Al-for-Ru substitution in amorphous Ru₅₀Ta₅₀, site average by RPBE on r2SCAN geometries (remark: the same calculation in r2SCAN missed its lab check; a learned potential made the glass; only 1 site gave a value; sites were chosen for an easy hop of the host's atom) → activation energy offset from ruthenium self-diffusion by vacancy hopping (migration energy difference minus vacancy binding energy) -0.17 eV
Nb-for-Ru substitution in amorphous Ru₅₀Ta₅₀, site average by r2SCAN meta-GGA (remark: this method missed its lab check; a learned potential made the glass; only 2 sites gave a value; sites were chosen for an easy hop of the host's atom) → activation energy offset from ruthenium self-diffusion by vacancy hopping (migration energy difference minus vacancy binding energy) -0.42 eV
In-for-Ru substitution in amorphous Ru₅₀Ta₅₀, site average by PBEsol on r2SCAN geometries (remark: the same calculation in r2SCAN missed its lab check; a learned potential made the glass; only 1 site gave a value; sites were chosen for an easy hop of the host's atom) → activation energy offset from ruthenium self-diffusion by vacancy hopping (migration energy difference minus vacancy binding energy) -0.81 eV